DFT results

B2GP-PLYP-D3(BJ)//ωB97X-D3(BJ) run on gaseous HfF(NH2), name: amidofluorohafnium (remark: not checked against measurements) finished: vertical detachment energy of the anion = 0.53 eV
r2SCAN+rVV10 run on 1L-GeSe in the SnS-type phase, optimized from a polar starting geometry (remark: not checked against measurements) finished: valence band maximum relative to the vacuum above (at 0.78 of the way from Γ to X) = -4.960 eV, CB edge position (0.76 of the way from the zone centre to Y) vs. top vacuum level = -3.383 eV
r2SCAN ΔSCF on r2SCAN+rVV10 geometries run on clean TiN(100) surface, N atom (bonded to 2 C and Ta; N-C 1.44 Å, N-Ta 2.06 Å) of intact adsorbed Ta(NMe2)5, surface concentration Γ = 0.86 nm⁻² (remark: its lab check passed, but had no case like this) finished: N 1s BE shift from the substrate line (initial-state part only) = -0.03 eV
r2SCAN+rVV10 run on initially bare β-Si3N4(10-10), after replacing 4.5 N per nm² by 3 F each, 1.32 nm² cell (remark: a rebuilt layer, which a real surface needn't reach; from a provisional projection) finished: ⟨ICOHP⟩ of intact Si–N back bonds, before modification, surface Si sites taking up 2 added F = -9.70 eV, back-bond strength as mean ICOHP after modification, intact Si–N bonds of surface Si bonded to 2 added F = -8.29 eV
DLPNO-CCSD(T)/CBS//B3LYP-D4 plus ωB97M-V/SMD solvation with no outer waters and a literature proton hydration energy run on dissociation of aqueous [PtCl2(OH)2(H2O)2] into H⁺ and [PtCl2(OH)3(H2O)]⁻ (remark: the same calculation in ωB97M-V/SMD missed its lab check; the method's mean absolute error on like measurements is 4.4 log units) finished: acid dissociation exponent at 25 °C = 3.4
LAK + Boltzmann transport with a constant mean free path run on Y3AlC (Pm-3m), r2SCAN structure (remark: not checked against measurements; its Fermi surface is small, so slight doping could change this greatly) finished: three-axis-averaged transverse orbital Δρ/ρ(0) at Bℓ = 100 T nm (ℓ the mean free path) = 6.1 %, three-axis-averaged transverse orbital Δρ/ρ(0) at Bℓ = 1000 T nm (ℓ the mean free path) = 200 %, three-axis-averaged longitudinal orbital magnetoresistance at Bλ = 100 T·nm = 1.3 %, three-axis-averaged longitudinal orbital magnetoresistance at Bλ = 1000 T·nm = 11 %
r2SCAN+rVV10//rev-vdW-DF2 run on reaction Al(acac)(CH3)* → Al(CH3)* + acac* on Rh(111), acac: acetylacetonate (remark: this method puts whole depositions too far uphill; the slab's lower magnetic state isn't used) finished: ΔE_rxn (species adsorbed separately) = 1.11 eV
HSE06-D3(BJ)//r2SCAN+rVV10 run on LiF(100), reaction Li(PMe3)* + F* → Li vacancy + LiF(PMe3)(g) at a top Li atom (originally bonded to 5 F), simulation cell with a 1.18 nm² cross-section parallel to the surface (remark: not checked against measurements) finished: etch product desorption energy = 4.09 eV
HSE06-D3(BJ)//r2SCAN+rVV10 run on α-cristobalite SiO2(101) surface with 4.9 single silanol groups/nm², reaction O-H* + Si2Cl6 → O-SiCl3* + SiHCl3 (first ligand exchange; SiCl3 = trichlorosilyl), calculated in a cell of 1.63 square nanometers (remark: r2SCAN+rVV10 missed its lab check on barriers; a higher saddle may lie on the way) finished: E_act (adsorbed reactants → TS) = 1.51 eV, saddle-point energy relative to the reactant asymptote = 0.82 eV, E(TS) − E(adsorbed products) = 2.55 eV, effective barrier with desorption included (largest climb from any state to a later one along the reaction path) = 1.51 eV
LAK on r2SCAN geometries run on InGaZnO4 (amorphous), O atom (neighbours Ga at 1.97 Å (which has 4 O), Zn at 2.04 Å (4 O), Zn at 2.09 Å (4 O), In at 2.17 Å (4 O); 3.3 Å from the defect) at an O vacancy holding one H (charge 0; as H on metal; the missing O was bonded to 2 In, 1 Ga and 1 Zn; nearest metals Ga at 2.1 Å, In at 2.2 Å, Zn at 2.3 Å, In at 2.3 Å and Zn at 3.3 Å) (remark: not checked against measurements; a learned potential made the glass; the structure isn't a minimum in HSE06; it may ionize in a larger cell; this form is never the stable one in HSE06) finished: ¹⁷O a_iso = -52.3 MHz, smallest-magnitude principal value of the ¹⁷O hyperfine tensor = -43.4 MHz, ¹⁷O hyperfine tensor eigenvalue of second-largest magnitude = -43.7 MHz, principal value of A(¹⁷O) with the largest magnitude = -69.8 MHz
ωB97M-V/SMD//B3LYP-D4 with no outer waters run on the aqueous conversion of [Mn(NH3)(H2O)6]²⁺ (pentagonal bipyramidal, sextet) to [Mn(NH3)(H2O)4]²⁺ (trigonal bipyramidal, sextet), balanced by liquid water (remark: not checked against measurements) finished: ΔG°(25 °C) = -8.1 kJ mol⁻¹
BEEF-vdW on rev-vdW-DF2 geometries run on Si(111), with one H on each top Si atom, ordered monolayer of the alkene C14H12 (Si-H* + R-CH=CH2 → Si-CH2CH2R*, R = biphenyl-4-yl) (remark: this kind of calculation missed its lab check) finished: packing density with the lowest energy per molecule among 3.13, 3.91 and 5.21 = 3.91 molecules/nm²
RPBE ΔSCF on r2SCAN+rVV10 geometries run on clean Mo(110), surface Mo atom (bonded to 10 Mo, and to O of the adsorbate; 0.1 Å above the adsorbate-free surface's top heavy atom; one of 2 alike) beside intact adsorbed iPrOH, surface concentration Γ = 0.89 nm⁻² finished: binding energy E_b of the molybdenum 3d5/2 level with respect to the Fermi energy after calibration to one experimental line = 227.78 eV, Mo 3d5/2 chemical shift referenced to the substrate's own Mo 3d5/2 line = -0.11 eV
r2SCAN with spin–orbit coupling run on Cr2Ta (Fd-3m, cubic), at the r2SCAN equilibrium geometry finished: ⟨v_F⟩ = 3.40 ×10⁵ m/s
ωB97M-V//ωB97X-D3(BJ) run on gas-phase dissociation SiH(NHMe) → Si(NHMe) + H (remark: not checked against measurements) finished: bond dissociation energy D_0 = 3.26 eV
PBEsol on r2SCAN geometries run on tungsten (Im-3m, cubic), V substituting for W at the (112) coherent twin boundary (remark: not checked against measurements) finished: segregation energy at the site closest to the fault plane (negative = bound) = 0.174 eV, segregation energy at the lowest-energy site near the fault (negative = bound) = 0.098 eV
DD-RSH-CAM run on rutile germanium dioxide, arsenic substitutional on oxygen finished: shortest As–Ge bond length, q = -1 = 2.19 Å, displacement of As from the lattice site in charge state -1 = 0.63 Å
transition-state theory on optB88-vdW//r2SCAN+rVV10 run on a-Ta2O5 (4.7 OH/nm²), reaction C4H12NOSi* + H2 → C4H13NOSi + H* at a full inhibitor layer of bis(dimethylamino)dimethylsilane (bound by SiMe2(NMe2)2 + H* → SiC4H12N* + C2H7N; 3.1 per nm²), supercell area 1.27 nm², p_gas = 10 Pa (remark: r2SCAN+rVV10 missed its lab check on layers' densities and losses; an unconfirmed saddle; one patch of a glass that a learned potential made; the slab has a lower form; with estimated vibrations) finished: Arrhenius activation energy at 250 °C, relative to the adsorbed state = 1.75 eV, log10 of the rate constant from the adsorbed state in s⁻¹ at 250 °C = -6.6, decadic logarithm of the reverse reaction rate constant, k in s⁻¹, at 250 °C = 11.7, base-10 logarithm of the reactive sticking coefficient, 250 °C = -20.3
rev-vdW-DF2//r2SCAN+rVV10 run on bare bixbyite In2O3(111) surface, reaction In* + 3 HCl(g) + NMe3(g) → In vacancy holding 3 H + InCl3(NMe3)(g) at a top In atom (originally bonded to 5 O), simulation cell with a 1.78 nm² cross-section parallel to the surface (remark: not checked against measurements; the last uptake includes an O atom's return to its site) finished: overall energy of reaction per atom etched = -2.72 eV
r²SCAN run on Hf-substituted InGaZnO4 (R3m, 11.1% of the In sublattice, 1.4×10²¹ cm⁻³), crystal with separate Ga and Zn layers, neutral dopants in a periodic supercell, undoped r2SCAN lattice parameters, C_s site symmetry, without SOC (remark: not checked against measurements; another form is close in energy, and other methods may prefer it) finished: free electrons per dopant = 1
HSE run on an O vacancy with added F near the interface of amorphous Al2O3 on bixbyite In2O3(001), 4.7 Å into the bixbyite In2O3 from interface 1 (remark: one site in one model; not checked against measurements) finished: defect passivation energy for atom exchange with F2 molecules at a mid-gap Fermi level in bixbyite-type In2O3 (negative when exothermic) = -3.65 eV, passivation reaction energy (negative if exothermic) from HF, releasing 1/2 H2 (Fermi level at mid-gap of bixbyite In2O3) = -0.74 eV
a collision-limit estimate on ωB97M-V//PBE0-D3(BJ) run on gas-phase reaction Ge(OH)4 → Ge(OH)3 + OH (remark: not checked against measurements) finished: common logarithm of an upper bound on the high-pressure-limit rate constant in s⁻¹ at 200 °C = -29.1, common logarithm of an upper bound on the high-pressure-limit rate constant in s⁻¹ at 300 °C = -20.8, common logarithm of an upper bound on the high-pressure-limit rate constant in s⁻¹ at 400 °C = -14.9
LC-ωPBE-D3(BJ)/SMD//B3LYP-D4 run on aqueous cleavage of the Si-O bond of Si(OH)3-OB(OH)3⁻ (a cluster model of borosilicate glass) by acid hydrolysis with H3O⁺, plus 3 explicit H2O, etchant conc. 1 M, proceeding associatively (remark: this method missed its lab check) finished: ΔG_RC relative to isolated reactants (T = 25 °C) = -14.7 kJ mol⁻¹, first transition-state free energy referenced to the reactants at infinite separation (silicon–oxygen bond formation, 25 °C) = 45.0 kJ mol⁻¹, relative Gibbs energy of the intermediate adduct (25 °C, separated reactants taken as zero) = 37.0 kJ mol⁻¹, ΔG(separated reactants → TS2) for Si–O bond cleavage with 2 transfers of H at 25 °C = 46.3 kJ mol⁻¹, product-complex free energy at 25 °C, referenced to the free reactants = -1.4 kJ mol⁻¹
ωB97M-V/SMD//B3LYP-D4 run on the second transition state in the aqueous cleavage of the Ge-O bond of Ge(OH)3-OSiH3 (a cluster model of SiGe's oxide) by acetic acid, 3 further explicit waters, etchant at 1 mol/L, associative path; at this point: H transfer finished: Wiberg bond index (WBI) for the Ge-O bond to the departing group = 0.44, q_IAO(central Ge) = 1.72 e, leaving O atom charge (IAO) = -0.91 e
DFT-LDA run on (Mg, V)-codoped w-AlN with Mg on 33.3% and V on 16.7% of cation sites, zero pressure, one Al24Mg16V8N48 SQS, single-domain state (remark: the same calculation in r2SCAN+rVV10 missed its lab check; the gap is narrow, which makes responses unsure) finished: piezoelectric coefficient d31 = -10.5 pm/V, piezoelectric coefficient d15 = -2.3 pm/V
r2SCAN+rVV10//rev-vdW-DF2 run on SiCl3I* → SiCl3* + I* on the Si-terminated C54-TiSi2(111) surface (remark: the same calculation in rev-vdW-DF2 missed its lab check) finished: reaction barrier measured from the adsorbed reactant = 0.35 eV, transition-state level on the energy profile, with the gas-phase reactant as zero = -0.12 eV
r2SCAN ΔSCF run on amorphous multicomponent oxide with In, Ga and Zn cations in a mole ratio of 4:1:1, In atom (with a share of the trapped electrons; neighbours O at 2.22, 2.26, 2.30, 2.34 and 2.35 Å; nearest metal Zn at 2.60 Å; 2.82 Å from the defect) at interstitial H (charge -1; as a hydroxyl; nearest metals Zn at 2.5 Å, In at 2.8 Å, In at 2.8 Å, Ga at 3.0 Å and Ga at 3.1 Å) (remark: not checked against measurements; a learned potential made the glass; it may ionize in a larger cell; metals trap two of the electrons, and in HSE06 such forms are almost never as stable as charge +1; without the cell's charged background, about 0.2 eV higher per unit of positive charge) finished: core-electron binding energy shift ΔCEBE of In 3d from the In mean in the defect-free film = -0.47 eV
harmonic transition-state theory on r2SCAN+rVV10//rev-vdW-DF2 run on surface reaction SiCH2CHCH2* → CH2CHCH2* + Si* on the Si-terminated CoSi2(111) surface (remark: the same calculation in rev-vdW-DF2 missed its lab check on barriers) finished: log10(k_1/s⁻¹), forward step, T = 200 °C = 4.8, log10(k_1/s⁻¹), forward step, T = 300 °C = 6.1, log10(k_1/s⁻¹), forward step, T = 400 °C = 7.1, log10(k_rev/s⁻¹) at 300 °C, per site at unit coverages = 7.5
RPBE run on 5-atom Rh cluster on θ-TaN(0001) with a full layer of NH in the sites of the next N, lowest-energy geometry found, no chemical reaction with the support (remark: the same calculation in r2SCAN+rVV10 missed its lab check; an idealized termination) finished: cluster binding energy per atom vs. separated adatoms on the surface (positive = bound) = 1.82 eV, formation energy per metal atom (reference: bulk metal) = 2.25 eV, cohesive energy per atom of the adsorbed cluster, including its bonding to the surface, vs. free atoms (positive = bound) = 2.74 eV
LAK ΔSCF on r2SCAN geometries run on amorphous multicomponent oxide with In, Ga and Zn cations in a mole ratio of 1:4:1, metal with a share of the trapped electrons at an O vacancy holding one H (charge -1; with two electrons trapped on metals) (remark: not checked against measurements; a learned potential made the glass; some sites include a lasting rearrangement of the glass; most sites are probably less stable than at charge +1) finished: 1σ width of the In 3d core-level shift (CLS) distribution for the 4 sites where that species is In = 0.39 eV
HSE run on arsenic triselenide (C2/m, monoclinic), silicon substitutional on arsenic, Wyckoff position 4i, 6-fold coordinated by Se, average bond length 2.68 Å finished: shortest Si–Se bond length, q = +1 = 2.40 Å, displacement of Si from the lattice site in charge state +1 = 0.08 Å, shortest Si–Se bond length, q = 0 = 2.43 Å, displacement of Si from the lattice site in charge state 0 = 0.09 Å
LAK ΔSCF on r2SCAN geometries run on amorphous multicomponent oxide with In, Ga and Zn cations in a mole ratio of 2:2:1, O atom (of a hydroxyl; neighbours In at 2.09 Å (which has 5 O), In at 2.28 Å (6 O); H at 0.977 Å; 0.98 Å from the defect) at interstitial H (charge +1; as a hydroxyl; nearest metals In at 2.4 Å, In at 2.6 Å, Ga at 2.7 Å, In at 3.1 Å and In at 3.3 Å) (remark: a learned potential made the glass; includes a lasting rearrangement of the glass; without the cell's charged background, about 0.2 eV higher per unit of positive charge) finished: core-electron binding energy shift ΔCEBE of O 1s from the O mean in the defect-free film = 1.12 eV